Simulation summary

Within r2SCAN ΔSCF, the N–Ti complex (N_O–Ti_Hf) in HfSiO4 in I41/amd, no. 141 (charge -1, atom: N with 1 Si at 1.68 Å, 1 Ti at 1.83 Å and 1 Hf at 2.25 Å, part of the defect) (remark: such values missed their lab check) is found to have a core-level N 1s binding-energy shift (relative to N on O's site at charge -1) of 0.74 eV, an initial-state part of the N 1s shift (relative to N on O's site at charge -1) of 1.03 eV and a final-state (screening) part of the N 1s shift (relative to N on O's site at charge -1) of -0.29 eV.
Within HSE06 ΔSCF, an N atom (bonded to 2 Al at 1.83 to 1.99 Å and 2 Ga at 1.90 to 1.91 Å; 4.6 Å from the defect's centre; 1.3 Å into the Al0.25Ga0.75N from the interface at the N face (000-1) of Al0.25Ga0.75N) at an N vacancy (charge +1; 5.8 Å into the Al0.25Ga0.75N from the interface at the N face (000-1) of Al0.25Ga0.75N) in a stack of Al0.25Ga0.75N/Si3N4 heterostructure formed on the polar surfaces of Al0.25Ga0.75N (remark: atoms' shifts narrowly missed their lab check; one small model of the interface) is found to have a core-level N 1s binding-energy shift (relative to the same atom without the defect) of 1.23 eV.
Within PBEsol ΔSCF on r2SCAN+rVV10 geometries, an N atom (bonded to 3 C; one of 2 alike) of intact adsorbed 1,3-dimethylimidazol-2-ylidene on hydroxylated monoclinic ZrO2(-111), with 4.5 bridging OH per nm² (coverage 0.75 per nm²) (remark: not checked against measurements; a bond of the surface opens) is found to have a core-level N 1s binding-energy shift (relative to N bonded to 3 C in gaseous IMe) of -0.06 eV.
An N atom (in H3N2; bonded to 2 H and N, and to Ni of the surface) of the adsorbed product of the step N2H4 → NHNH2* + H* (N2H4 dissociates at a bond to H) on bare Ni(111) (coverage 1.20 per nm²) was studied in RPBE ΔSCF on r2SCAN+rVV10 geometries (remark: not checked against measurements; the product may have lower forms), where its core-level N 1s binding-energy shift (relative to N bonded to 2 H and N in gaseous N2H4, after adding the adsorbate-free surface's work function) equals -0.70 eV.
Within r2SCAN ΔSCF on r2SCAN+rVV10 geometries, an N atom (in H3N2Ni; bonded to H, N and Ni; accepting an H bond from O) of the adsorbed product of the step O-Ni(acac)* + N2H4 → O-Ni(NHNH2)* + Hacac (earlier: Ni(acac)2 binds at O-H and loses acac as Hacac) on α-cristobalite SiO2(101) with 4.9 single silanols per nm² (coverage 0.61 per nm²) (remark: not checked against measurements; the product may have lower forms) is found to have a core-level N 1s binding-energy shift (relative to N bonded to 2 H and N in gaseous N2H4) of -0.14 eV, an initial-state part of the N 1s shift (relative to N bonded to 2 H and N in gaseous N2H4) of 1.89 eV and a final-state (screening) part of the N 1s shift (relative to N bonded to 2 H and N in gaseous N2H4) of -2.03 eV.
Within PBEsol ΔSCF on r2SCAN+rVV10 geometries, an N atom (bonded to 2 C and Zr, and to Ta of the surface; N-C 1.47 Å, N-Zr 2.40 Å, N-surface Ta 2.31 Å; one of 2 alike) of intact adsorbed ZrCp(NMe2)3 on clean c-TaN(100) with a distorted structure (coverage 0.65 per nm²) (remark: not checked against measurements; the thin slab distorts; the surface is metastable, as it has a lower form; the slab is probably too thin, so it may be 0.4 eV off) is found to have a core-level N 1s binding-energy shift (relative to N bonded to 2 C and Zr in gaseous ZrCp(NMe2)3, a mean over 3 such atoms, after adding the adsorbate-free surface's work function) of -0.35 eV.
Within r2SCAN ΔSCF on r2SCAN+rVV10 geometries, an N atom (bonded to 2 H and C, and to Si of the surface) of intact adsorbed MeNH2 on clean NiSi(010) (Pnma setting, b the shortest axis) (coverage 0.89 per nm²) (remark: not checked against measurements; the thin slab distorts; the surface is metastable, as it has a lower form) is found to have a core-level N 1s binding-energy shift (relative to N bonded to 2 H and C in gaseous MeNH2, after adding the adsorbate-free surface's work function) of 0.68 eV, an initial-state part of the N 1s shift (relative to N bonded to 2 H and C in gaseous MeNH2, after adding the adsorbate-free surface's work function) of 3.94 eV and a final-state (screening) part of the N 1s shift (relative to N bonded to 2 H and C in gaseous MeNH2, after adding the adsorbate-free surface's work function) of -3.26 eV.
Within PBEsol ΔSCF on HSE06 geometries, an N atom (bonded to 4 Ga at 1.86 to 2.01 Å; 3.2 Å from the defect's centre; 4.2 Å into the GaN from the interface at the Ga face (0001) of GaN) at an N vacancy (charge +3; 4.2 Å into the GaN from the interface at the Ga face (0001) of GaN) in a stack of coherently strained Al0.25Ga0.75N on GaN(0001) (remark: atoms' shifts narrowly missed their lab check; one small model of the interface; the alloy is an ordered stand-in) is found to have a core-level N 1s binding-energy shift (relative to the same atom without the defect) of 1.13 eV, an initial-state part of the N 1s shift (relative to the same atom without the defect) of 1.26 eV and a final-state (screening) part of the N 1s shift (relative to the same atom without the defect) of -0.13 eV.